Computed values

Task: estimate the DFT (r2SCAN) result for GeSi₁₅ (space group P1̄).
Answer: formation energy per atom 0.0 eV atom⁻¹

Q: What does DFT (r2SCAN) give for YMg₃Ni (space group P2₁/m)?
A: The ε′(633 nm) is -8.8 and the imaginary permittivity ε″ at 633 nm is 20.